Calculated properties

Within MS-B86bl, AuCu4InSn2 (#25) (remark: doubtful: it includes the strain energy of another functional's geometry) is found to have an energy of mixing ΔE_mix (reference states: AuCu4Sn3 and AuCu4In3, both in space group Pmm2) of 3.695 meV atom⁻¹. Ge5Si2C (#35) was studied in DFT-LDA (remark: doubtful: it includes the strain energy of another functional's geometry), where its formation enthalpy equals 0.3 eV atom⁻¹. NaLiCd2I6 (#8) was studied in r²SCAN+D3(BJ), where its volume equals 37 Å^3/atom. Ca3GaN (#221) was studied in SevenNet-l3i5 (machine-learned potential), where its lowest optical phonon frequency at Γ (imaginary shown as negative) equals 103.7 1/cm. Within GGA-PBEsol, A15 Nb3Sn (#223) is found to have a density of states within about 0.4 eV of the Fermi energy of 1.181 states/eV per atom and a Γ-point frequency of the computational cell's topmost phonon branch of 205.6 1/cm. Rh4S3OCl4 (#156) was studied in rVV10 (remark: doubtful), where its electron effective mass equals 1.25 m0. CrSi2 (#181) was studied in HSE, where its lowest optical phonon frequency at Γ (imaginary shown as negative) equals 220.4 1/cm. Mg2HfTiO6 (#146) (uniaxially strained by -1.5% along [0001]) was studied in HSE06+BSE, where its binding energy of the lowest Q = 0 exciton equals 1.168 eV, its E_opt (first bright exciton) equals 4.451 eV and its refractive index at λ = 589 nm from the Bethe–Salpeter equation equals 2.187.